r²SCAN predicts that Hf<sub>3</sub>CN in R3m, #160 has an atomic volume of 14.4 Å³ per atom.
r²SCAN gives ordered Cu<sub>2</sub>Sn<sub>0.5</sub>Si<sub>0.5</sub>S<sub>3</sub> in Cm, #8 an atomic volume of 18.7 Å³ per atom.